DFT results

With collision-limit rate theory on PW6B95-D3(BJ)//ωB97X-D3(BJ), we obtain for gas-phase ligand exchange between Hf(CH3)3Cl and Al(CH3)3 to form Hf(CH3)4 and Al(CH3)2Cl (remark: not checked against measurements; no saddle was found, and the real rate may be far lower) a decadic logarithm of an upper limit on the reaction rate constant in cm³ per molecule per second at 100 °C in the high-pressure limit of -15.7, a decadic logarithm of an upper limit on the reaction rate constant in cm³ per molecule per second at 200 °C in the high-pressure limit of -14.3, a decadic logarithm of an upper limit on the reaction rate constant in cm³ per molecule per second at 300 °C in the high-pressure limit of -13.4 and a decadic logarithm of an upper limit on the reaction rate constant in cm³ per molecule per second at 400 °C in the high-pressure limit of -12.8.